With rev-vdW-DF2, we obtain for HfTiS2Se2 [P2/m] a near-Fermi-level density of states (DOS, window half-width ≈ 0.2 eV) of 0.134 states/eV per atom, a G_Hill of 26.27 GPa, an E_VRH of 63.75 GPa and a Hill-averaged Poisson ratio of 0.213.